With HSE06 hybrid DFT, we obtain for O replacing F neighboring a vacant F site in α-calcium fluoride (most stable geometry for each charge state) (remark: the supercell may bias an open shell's anisotropy; not checked against measurements) a transition level above the valence band top at a hydrostatic volume change of -1.5% (+1/0) of 3.704 eV, a transition level above the valence band top at a hydrostatic volume change of +1.5% (+1/0) of 3.731 eV, a transition level above the valence band top at -2% biaxial strain in the (001) plane in the most favourable orientation (+1/0) of 3.625 eV, a transition level above the valence band top at +2% biaxial strain in the (001) plane in the most favourable orientation (+1/0) of 3.636 eV, a transition level above the valence band top at -1% strain under uniaxial stress along [110] in the most favourable orientation (+1/0) of 3.713 eV and a transition level above the valence band top at +1% strain under uniaxial stress along [110] in the most favourable orientation (+1/0) of 3.709 eV.
With r2SCAN meta-GGA, we obtain for an In atom (bonded to 7 O; to 6 O without the defect; 3.23 Å from the defect) at interstitial H (charge -1; as a hydroxyl; nearest metals Ga at 2.5 Å, In at 2.6 Å, In at 2.7 Å, In at 3.0 Å and In at 3.2 Å) in non-crystalline In–Ga–Zn oxide with [In]:[Ga]:[Zn] = 2:3:1 (remark: such values missed their lab check, which had only other elements; a learned potential made the glass; it may ionize in a larger cell; metals trap two of the electrons, and in HSE06 such forms are almost never as stable as charge +1; the sign means little, as η is near 1) a quadrupole coupling C_Q of ¹¹⁵In of -201 MHz and a field-gradient asymmetry η of 0.99.
With r2SCAN meta-GGA, we obtain for Zr replacing Ga neighboring a vacant Ga site in β-gallium oxide (C2/m) (Ga sites: CN = 4 to O, d_avg = 1.84 Å, and CN = 4 to O, d_avg = 1.84 Å, M = 2 μB (q = +2), 1 μB (q = +1)) (remark: the same atoms are lower as another defect; one charge is never the lowest (negative U); the spin is unsure; the pair isn't bound at some charges; this method missed its lab check) a transition level above valence band (+2/+1) of 0.33 eV and a transition level below conduction band (+2/+1) of 2.69 eV.
Calculations on an O atom (bonded to 1 In and 2 Ga at 1.83 to 2.25 Å) in a-InGaO (In:Ga = 1:5) (pristine structure from quench run 6) with LAK on r2SCAN geometries (remark: such values missed their lab check; a learned potential made the glass) yield a quadrupole coupling C_Q of ¹⁷O of -4.74 MHz.
With DD-PBE0 on HSE06 geometries, we obtain for La on Hf's site next to Si on Hf's site in HfZrO4 (Pc) (polar orthorhombic phase, Hf and Zr in alternate (001) planes, charge 0, spin 1/2, about C1 symmetry, nucleus: O with 2 Hf at 2.07 to 2.12 Å and 1 Zr at 2.14 Å, 2.55 Å from the atom with the most spin) (remark: a lower, rearranged state exists) an isotropic ¹⁷O hyperfine coupling a of -9.19 MHz, an axial ¹⁷O hyperfine coupling b (A∥ = a + 2b) of -9.30 MHz, a quadrupole coupling eQVzz/h of ¹⁷O of 1.51 MHz and a net spin on the atom (in its Voronoi cell) of 0.053 electrons.
Calculations on Ge_B at the As core of the 90° Shockley partial dislocation in boron arsenide (F-43m) (Burgers vector 1/6⟨112⟩, line along ⟨110⟩, glide plane (111), core structure: glide set, with the double-period reconstruction, one defect per 13.5 Å of line) with HSE06 on r2SCAN geometries (remark: not checked against measurements; includes the potential of a charged line, which depends on the cell) yield a transition level above the bulk valence band (+1/-1, at the core) of 0.46 eV.
Calculations on a single F adatom on Nb(110) with r2SCAN+rVV10 (remark: not checked against measurements) yield an adsorption energy from the free atom (negative if bound) of -5.905 eV.
Calculations on the reaction O-H* + SiH3Cl → O-SiH3* + HCl (first ligand exchange) on amorphous SiO2 with a surface OH density of 4.1 nm⁻² (slab area 1.45 nm² per cell) with r2SCAN+rVV10 (remark: one patch of a glass that a learned potential made) yield a length of the new Si-O bond in the product of 1.63 Å.